monoclinic ZrO2 (P21/c, #14), Ta incorporated on the Zr sublattice neighboring Ga incorporated on the Zr sublattice (Ta_{Zr}–Ga_{Zr}), charge +1, spin 1/2, about C1 symmetry, nucleus: Zr with 7 O at 2.04 to 2.30 Å, 2.3 Å from the atom with the most spin by PBEsol on HSE06 geometries (remark: a lower, rearranged state exists; the isotropic part is numerically unsure by about 3 MHz; the isotropic part lacks core polarization) → ⁹¹Zr isotropic hyperfine coupling constant 6.73 MHz